First-principles data

- tetragonal BaTiO3 (P4mm), Bi on Ba's site: HSE06 (remark: the perfect host is probably unstable at 0 K) nearest-neighbour Bi–O distance, charge state +1 2.23 Å, Bi off-site displacement, q = +1 0.61 Å